DFT results

When K10Pd2S7 in P-1 is calculated with r²SCAN+rVV10, the ΔHf is -1.09 eV/atom.

We ran r²SCAN on Cu2TiSn in Fm-3m and found that its ΔHf is -0.06 eV/atom.

When Co4H in I4/mmm is calculated with r²SCAN, the ΔHf is 0.08 eV/atom.

We ran r²SCAN+rVV10 on Sr2OI2 in Ibam and found that its ΔHf is -2.43 eV/atom.

When α-Mg3Bi2 in P-3m1 is calculated with GGA-PBE, the ΔHf is -0.23 eV/atom. In the lab, it shows a formation enthalpy of -0.263 eV/atom (298 K).

We ran r²SCAN on V(HF2)F2 in C2/c and found that its ΔHf is -2.69 eV/atom.

We ran r²SCAN on YCo4P3 in P4/mmm and found that its ΔHf is -0.77 eV/atom.

When InCl in P63/mmc is calculated with GGA-PBE, the ΔHf is -0.81 eV/atom. In experiments on InCl (P213), the formation enthalpy is -0.9649 eV/atom (298.15 K).

We ran r²SCAN on NaPdSn2F11 in C2/m and found that its ΔHf is -2.49 eV/atom.

We ran HSE on Ac2NiCoO6 in R-3 and found that its ΔHf is -2.40 eV/atom.

When CrFeCoGe in I-4m2 is calculated with r²SCAN, the ΔHf is 0.05 eV/atom.

When GdAuSb in P63/mmc is calculated with r²SCAN, the ΔHf is -0.97 eV/atom.

We ran HSE on RbVMoCl6 in P3m1 and found that its ΔHf is -1.64 eV/atom.

When Rb2LiAlSb2 in P-4m2 is calculated with GGA-PBE, the ΔHf is -0.47 eV/atom.

We ran r²SCAN on BeP2O6 in I-42d and found that its ΔHf is -2.50 eV/atom.

We ran rev-vdW-DF2 on RhSeI in P3m1 and found that its ΔHf is -0.29 eV/atom.